formula	space group	case	theory	remark	result
(001) B19 TiPt surface	Pmma, no. 51	Ti termination above Pt	DFT-r2SCAN	-	work function φ 3.88 eV
CuF3	C2/m, no. 12	-	r2SCAN+rVV10	-	average volume per atom 11.8 Å^3/atom
Gd2Mo4O15	P-1	(1-10) surface, ending in O over Gd and O	DFT-r2SCAN	-	change in distance of the outermost O atoms from the slab midplane on relaxation -0.10 Å
LiNbO3-type ZnGeO3	-	-	DFT-r2SCAN	-	nearest-neighbour bond length d(Ge–O) 1.87 Å; nearest-neighbour bond length d(Zn–O) 1.97 Å
VAl10	Fd-3m	(110) surface, ending in 5 Al over 2 Al	DFT-r2SCAN	-	work function φ 4.12 eV
AgHg2InSe4	I-42m, no. 121	-	r2SCAN+rVV10	-	Fermi-level DOS including spin-orbit effects 0.00 per eV per atom
LaCuS2	P21/c	Zr on La's site	r2SCAN with HSE06 band edges	further charges may be stable	ZPL energy for hole capture by the 0 charge state 1.66 eV; Franck-Condon shift dFC for capture of a hole by a center of charge 0 0.21 eV; avg. phonon energy (h⁺ capture at q = 0) 29 meV; lower limit on the Huang–Rhys factor for hole capture by a center of charge 0 7.4; classical barrier for nonradiative hole capture in charge state 0 2.48 eV; vertical emission energy for radiative hole capture by the 0 state 1.45 eV
CaAu3Al7	R-3c	(11-23) surface, ending in Al over 2 Al	DFT-r2SCAN	-	work function φ 4.30 eV